* Ca2Ga3 (space group Immm): r2SCAN V/N 23.0 Å3/atom